Simulation summary

Task: estimate the r²SCAN result for Ru2ZnSb in Fm-3m.
Answer: theoretical band gap 0.00 eV

Q: What does r2SCAN+rVV10 give for C12H8CuN10 in P21/c?
A: The distance to the next valence band of its spin is 0.00 eV and the distance to the valence top of the other spin is 0.23 eV.

Task: estimate the r²SCAN result for YBi2F11 in Ibam.
Answer: states at the Fermi level per eV per atom of its element (Y 4d) 0.025, states at the Fermi level per eV per atom of its element (Bi 6s) 0.15, states at the Fermi level per eV per atom of its element (Bi 6p) 0.009 and states at the Fermi level per eV per atom of its element (F 2p) 0.046

Task: estimate the r2SCAN+U+rVV10 shifted to the HSE06 gap result for Ag3WCl8 in C222.
Answer: theoretical onset above band gap 0.23 eV, onset of direct absorption at 10 per μm 2.37 eV, direct absorption at 589 nm 4.2 per μm and efficiency of an ideal solar cell 0.5 μm thick by direct absorption 24.3 %